First-principles data

| compound | symmetry | system | method | remark | result |
|---|---|---|---|---|---|
| reaction 20 Mo(s) + Mo((CH3)3CN)2Cl2(g) → MoCl2(s) + 8 Mo2C(s) + 2 Mo2N(s) + 9 H2(g) | - | - | optB88-vdW//rev-vdW-DF2 | this method missed its lab check, putting depositions too far uphill | electronic energy change of the reaction, ΔE -3.32 eV; free energy of reaction, ΔGr, at 200 °C and a partial pressure of 1 bar for each gas -9.70 eV; free energy of reaction, ΔGr, at 300 °C and a partial pressure of 1 bar for each gas -10.57 eV; free energy of reaction, ΔGr, at 400 °C and a partial pressure of 1 bar for each gas -11.48 eV |
| SiO2(101) (α-cristobalite, OSiMe3: 2.4 nm⁻², OH: 2.4 nm⁻²) | - | surface C atom (bonded to 3 H, and to O of the adsorbate; 0.2 Å below the adsorbate-free surface's top heavy atom) beside reacted O3 (turned into CH3O3 (with CH3 from the slab, on Si)), coverage 0.61 per nm² | HSE06 ΔSCF on r²SCAN+rVV10 geometries | its lab check passed, but had no case like this; one of several forms of this termination; other products may be lower | C 1s BE (vs. E_vac of the adsorbate-free surface, one-point calibration to experiment) 291.35 eV |
| cubic C (carbon) | Fd-3m | Nb_C defect, charge -1, 2 unpaired electrons | PBEsol | from a small supercell, whose images affect the defect strongly | diagonal element of the isotropic on-site force-constant matrix of Nb 37.9 eV/Å² |
| a 3-layer stack of MoS2 in AbA CaC AcA stacking | - | sites lettered from the bottom, anions in capitals | rev-vdW-DF2 with spin-orbit coupling | not checked against measurements | atom-averaged electrostatic potential of layer 2 minus that of layer 1 (counting from the bottom) 69.6 mV; atom-averaged electrostatic potential of layer 3 minus that of layer 2 (counting from the bottom) -8.8 mV |
| dissociation of adsorbed SiHCl into adsorbed SiCl and H on the Co/Si-terminated CoSi2(110) surface | - | - | RPBE//rev-vdW-DF2 | not checked against measurements | ΔrE for separately adsorbed species -0.51 eV |
| gas-phase reaction CrCp2 + HF → CrCpF + CpH | - | - | transition-state theory on PBE0-D3(BJ) | not checked against measurements; a ground state's spin is unsure; the products need a change of spin; the barrier from the reactants' complex may be much higher | log10 k_eff (s⁻¹) per molecule at 100 Pa co-reactant pressure and 200 °C -7.3; log10 k_eff (s⁻¹) per molecule at 100 Pa co-reactant pressure and 300 °C -5.5; log10 k_eff (s⁻¹) per molecule at 100 Pa co-reactant pressure and 400 °C -4.2 |
| the gas-phase dissociation Si(vinyl)Cl3⁻ → SiCl3 + C2H3⁻ | - | - | ωB97M-V//ωB97X-D3(BJ) | not checked against measurements | fragmentation energy at 0 K 3.96 eV |
| c-indium oxide | - | Mg_In defect, charge +1, spin 1, on the In site with 6 O at a mean 2.19 Å, about C1 symmetry, nucleus: O with 1 Mg at 2.08 Å and 3 In at 2.19 to 2.32 Å, 3.39 Å from the atom with the most spin | r²SCAN on HSE06 geometries | a lower, rearranged state exists; in a test radical the isotropic part was over 25% off the all-electron value | ¹⁷O hyperfine coupling (Axx + Ayy + Azz)/3 -23.5 MHz; anisotropic ¹⁷O hyperfine coupling constant b (A∥ = a + 2b) -21.1 MHz |
| diamond cubic silicon | - | C_Si–Zn_Si center, net spin 1 μB at charge -1 and 0 μB at charge -2 | DD-r²SCAN | - | configuration coordinate displacement ΔQ for the -1/-2 transition 1.42 amu^½ Å; peak atomic displacement for the -1/-2 charge-state pair 0.09 angstrom |
| orthorhombic ZrSi2 (zirconium disilicide) | Cmcm | off-center substitutional O at the Si site, the 4c Si site whose nearest neighbor is Si at 2.60 Å | r2SCAN | not checked against measurements | relative formation energy of O (most stable site = 0) under extreme Zr-rich conditions, at which a native defect forms at no energy cost 0.84 eV; relative formation energy of O (most stable site = 0) under extreme Si-rich conditions, at which a native defect forms at no energy cost 1.85 eV; formation energy relative to the most stable O site, at the midpoint of the chemical potential range 0.84 eV |
| gas-phase dissociative electron attachment e⁻ + YH(NHMe)2 → Y(NHMe)2 + H⁻ | - | - | ωB97M-V//ωB97X-D3(BJ) | not checked against measurements | 0 K thermochemical threshold energy 2.38 eV |
| a-MoO3 with 4.1 OH/nm² (Mo native oxide model) | - | reaction OH* + Hacac → acac* + H2O (Hacac = acetylacetone (enol)), 1.46 nm² cell | r²SCAN+rVV10 | not checked against measurements; one patch of a glass that a learned potential made | ΔE, separated reactants → adsorbed products -0.57 eV; overall energy change of reaction from isolated reactants to isolated products 0.78 eV; reaction energy from the separated reactants to the separated products, with the surface annealed -0.15 eV; energy cost of desorbing the volatile by-product 1.36 eV |
| pristine copper (111) substrate | - | I atom (bonded to 3 Cu of the surface; one of 3 alike) of reacted SiI4 (split into ISi (on Cu) and 3 × I (on Cu)), coverage 1.14 per nm² | PBEsol ΔSCF on r²SCAN+rVV10 geometries | its lab check passed, but had no case like this; other products may be lower | binding energy Eb of the iodine 3d5/2 level with respect to the Fermi energy after calibration to one experimental line 619.38 eV |
| gas-phase dissociative ionization e⁻ + PMe2(OtBu) → PMe(OtBu)⁺ + CH3 + 2 e⁻ | - | - | r²SCAN-D4//ωB97X-D3(BJ) | not checked against measurements | 0 K thermochemical threshold energy 9.59 eV |
| cyclo[CH(SiCl3)CHCHCHCH] adsorbed on Si-terminated NiSi2(111) | - | - | optB88-vdW//rev-vdW-DF2 | the same calculation in rev-vdW-DF2 missed its lab check on binding energies | free energy of adsorption with harmonic vibrational contributions at 200 °C and 10 Pa -0.07 eV; free energy of adsorption with harmonic vibrational contributions at 300 °C and 10 Pa 0.24 eV; free energy of adsorption with harmonic vibrational contributions at 400 °C and 10 Pa 0.54 eV |
| HNMe2 adsorbed on bare GaN(10-10) | - | coverage 1.01 per nm², intact | r²SCAN+rVV10 | - | adsorbate charge state from Bader charge analysis (net charge, electron gain negative) 0.10 e; adsorption-induced change in vacuum level, ΔE_vac -1.04 eV |
| gas-phase dissociative electron attachment e⁻ + Zr(NMe2)(OH) → Zr(NMe2) + OH⁻ | - | - | r²SCAN-D4//ωB97X-D3(BJ) | not checked against measurements; a ground state's spin is unsure | 0 K thermochemical threshold energy 3.89 eV |
| Σ25 (430)[001] symmetric tilt grain boundary in CsCl-type IrAl | - | - | RPBE | not checked against measurements; a lower structure may exist; may depend on the cell's size | grain-boundary energy, γGB 1.190 J m⁻² |
| gaseous FeI2 | - | name: iron diiodide | ωB97M-V//ωB97X-D3(BJ) | not checked against measurements; unsure, as CCSD(T) disagrees; a ground state's spin is unsure | IE_ad 9.54 eV |
| reaction N2H4* + O* → NH2NH* + OH* on the Mo(111) surface | - | - | harmonic transition-state theory on r²SCAN+rVV10//rev-vdW-DF2 | the same calculation in rev-vdW-DF2 missed its lab check on barriers | log10 k_fwd (s⁻¹ per site, unit coverages) at 200 °C 13.0; log10 k_fwd (s⁻¹ per site, unit coverages) at 300 °C 13.0; log10 k_fwd (s⁻¹ per site, unit coverages) at 400 °C 12.9; lg(k_rev/s⁻¹) at 300 °C, site-normalised, unit coverages 6.9 |
| ZB AlN containing 8.33% magnesium and 8.33% hafnium (cation basis) | - | stress-free, one quasi-random Al40Mg4Hf4N48 cell | HSE06 on r²SCAN+rVV10 geometries | not checked against measurements | valence-band maximum relative to that of the wurtzite phase, aligned at the anions 0.17 eV; ΔEc relative to wurtzite (anion-aligned) -0.45 eV |
| beta-gallium oxide | C2/m | Br_O defect, on the 4i site with 3 Ga neighbours at a mean 1.91 Å | r²SCAN with HSE06 band edges | the carriers may be the host's own; a charge may not be stable; the host's gap may be too narrow; this method missed its lab check | (+1/+2) level relative to the valence band maximum 0.46 eV; (+1/+2) level's depth below the conduction band minimum 3.74 eV |
| one Ni atom on a free-standing pristine NbS2 monolayer with the trigonal prismatic 1H structure | - | where it lands, in a periodic sheet of 48 atoms | rev-vdW-DF2 | - | work function of the atom-bearing side 6.03 eV |
| Al0.67Sc0.33N (wurtzite), La content 16.7% of cation sites | - | (0001) film at 0% biaxial strain, one quasi-random Al24Sc16La8N48 cell, uniform polarization reversal through the layered hexagonal structure | r2SCAN | not checked against measurements | ferroelectric switching barrier 257.6 meV per formula unit; energy of the polarization-reversed state with respect to the starting state, for a fixed dopant arrangement 3.0 meV per formula unit; spontaneous polarisation along c, taken as half the switched charge 95.6 μC cm⁻² |